Calculated properties

Compound; Space group; System; Functional; Remark; Relaxation energy in charge state +1, from the equilibrium geometry of charge state 0 [eV]; Dimensionless Huang–Rhys coupling constant S for the defect relaxing in charge state +1 from its charge 0 geometry; ħω_eff, charge state q = +1, along the +1/0 configuration coordinate [meV]; ħω_eff, charge state q = 0, along the +1/0 configuration coordinate [meV]
monoclinic hafnia; P2_1/c; point defect Li_i, net spin moment: 0 μB for charge +1, 1 μB for charge 0; HISS; "one charge is never the lowest (negative U); such values missed their lab check"; 1.12; 28; 34; 31